{"formula": "RbPrSe2", "sg": "No. 166", "xc": "MS1", "spin polarization near E_F [%]": 100}
{"formula": "CsIrF6", "sg": "No. 166", "case": "+1.5% strain applied along the [0001] axis", "xc": "WC", "spin polarization near E_F [%]": -100, "maximum atom-resolved spin moment [Bohr magnetons]": 0.867}
{"formula": "Ti3Pd2PtIn3", "sg": "No. 189", "case": "+2.4% strain applied along the [0001] axis", "xc": "HISS", "remark": "doubtful", "spin polarization near E_F [%]": -67.83, "E_strain [meV atom⁻¹]": 3.307, "longitudinal stress in uniaxial tension (+) or compression (−) [GPa]": 2.375}
{"formula": "KReF6", "sg": "No. 225", "case": "uniaxial strain ∥ [110]: +3%, transverse dimensions constant", "xc": "GGA-PBEsol", "spin polarization near E_F [%]": 100, "maximum atom-resolved spin moment [Bohr magnetons]": 1.523, "E_strain [meV atom⁻¹]": 0.406, "longitudinal stress in uniaxial tension (+) or compression (−) [GPa]": 0.613}
{"formula": "CoPt7", "sg": "No. 225", "case": "+2% equibiaxial strain in (001), other strain components zero", "xc": "LDA", "spin polarization near E_F [%]": -33.07, "maximum atom-resolved spin moment [Bohr magnetons]": 2.086, "magnetocrystalline anisotropy per atom (positive favours an easy axis over an easy plane) [meV atom⁻¹]": -0.013, "magnetocrystalline anisotropy constant K (K > 0 for an easy axis) [MJ/m³]": -0.138, "M_orb for the most magnetic atomic species [Bohr magnetons]": 0.018, "E_strain [meV atom⁻¹]": 21.80}
{"formula": "KPrS2", "sg": "No. 166", "case": "biaxial ε_∥ = -1.6%, (0001) plane", "xc": "GGA-PBEsol", "spin polarization near E_F [%]": 100, "maximum atom-resolved spin moment [Bohr magnetons]": 1.899}
{"formula": "CuAgIrBr6", "sg": "No. 146", "case": "biaxial ε_∥ = -2.4%, (0001) plane", "xc": "LDA", "remark": "doubtful: the smearing may have much effect on the result", "spin polarization near E_F [%]": -20.70, "maximum atom-resolved spin moment [Bohr magnetons]": 0.215}
{"formula": "CeAu2Sn2", "sg": "No. 139", "xc": "HISS", "spin polarization near E_F [%]": -0.70}
{"formula": "full-Heusler MnCo2Al", "xc": "GGA-PBEsol", "spin polarization near E_F [%]": 67.59, "maximum atom-resolved spin moment [Bohr magnetons]": 2.600}
{"formula": "NbCo6Ti5", "sg": "No. 65", "case": "P = 8 GPa", "xc": "mBEEF", "spin polarization near E_F [%]": 58.43, "maximum atom-resolved spin moment [Bohr magnetons]": 1.383}
{"formula": "MoReS3Se", "sg": "No. 156", "case": "P = 2 GPa", "xc": "r²SCAN", "spin polarization near E_F [%]": 54.68, "maximum atom-resolved spin moment [Bohr magnetons]": 0.742}
{"formula": "Sc3CoPt2", "sg": "P4/mmm", "case": "+1.5% biaxial strain in the (001) plane", "xc": "SCAN", "remark": "doubtful", "spin polarization near E_F [%]": 27.04, "maximum atom-resolved spin moment [Bohr magnetons]": 1.418}
{"formula": "ErLi2Au3", "sg": "No. 123", "xc": "HSE", "remark": "not the ground state", "spin polarization near E_F [%]": 1.83, "maximum atom-resolved spin moment [Bohr magnetons]": 3.042}
{"formula": "FeHg2SeTe2", "sg": "C2/m", "xc": "GGA-PBEsol", "spin polarization near E_F [%]": -4.85, "maximum atom-resolved spin moment [Bohr magnetons]": 2.262}
{"formula": "Ba6Re2N6O", "sg": "No. 148", "xc": "GGA-PBEsol", "spin polarization near E_F [%]": -1.15, "maximum atom-resolved spin moment [Bohr magnetons]": 0.028}
{"formula": "FeIn4", "sg": "No. 229", "xc": "HSE", "spin polarization near E_F [%]": -10.83, "maximum atom-resolved spin moment [Bohr magnetons]": 3.097}
{"formula": "Bi2FeScO6", "sg": "P4/mmm", "xc": "OFR2", "spin polarization near E_F [%]": -81.11}
{"formula": "VSe5", "sg": "No. 63", "case": "magnetic ordering: ferromagnetic", "xc": "vdW-DF-cx", "spin polarization near E_F [%]": 56.12, "maximum atom-resolved spin moment [Bohr magnetons]": 1.196}
{"formula": "MnCoPd2Ni8", "sg": "No. 2", "case": "biaxial ε_∥ = +1.6%, (001) plane", "xc": "GGA-PBEsol", "spin polarization near E_F [%]": -51.00, "maximum atom-resolved spin moment [Bohr magnetons]": 3.342, "E_strain [meV atom⁻¹]": 6.928, "avg. in-plane stress (+ = tension) [GPa]": 5.902}
{"formula": "Pt5NiZn4", "sg": "No. 123", "xc": "GGA-PBEsol", "remark": "doubtful", "spin polarization near E_F [%]": -39.23}
{"formula": "NiAgB2F8", "sg": "No. 164", "xc": "vdW-DF-C09", "spin polarization near E_F [%]": -81.65, "maximum atom-resolved spin moment [Bohr magnetons]": 1.113}
{"formula": "Ti4NbCo5", "sg": "No. 123", "case": "P = 16 GPa", "xc": "r²SCAN", "spin polarization near E_F [%]": 31.13}
{"formula": "Ce2Cu2AlGa5", "sg": "No. 38", "xc": "GGA-PBEsol", "remark": "doubtful", "spin polarization near E_F [%]": 59.68}
{"formula": "EuZnIn", "sg": "No. 44", "case": "+1.6% equibiaxial strain in (001), other strain components zero", "xc": "GGA-PBEsol", "spin polarization near E_F [%]": 72.47, "maximum atom-resolved spin moment [Bohr magnetons]": 6.829, "E_strain [meV atom⁻¹]": 4.277, "avg. in-plane stress (+ = tension) [GPa]": 1.740}